Computed values

Compound; Symmetry; Method; Lattice constant a [Å]; Lattice constant b [Å]; Lattice constant c [Å]; Β of the conventional cell [°]
CdFeZnF6; Cc; PBE+U; 5.447; 9.344; 9.644; 90.10